Hf3Zr3C4N2 (space group P321, no. 150) by optB88-vdW (remark: doubtful: it includes the strain energy of another functional's geometry) => energy of mixing from HfZrN2 and HfZrC2 in the P-6m2 structure 10.53 meV/atom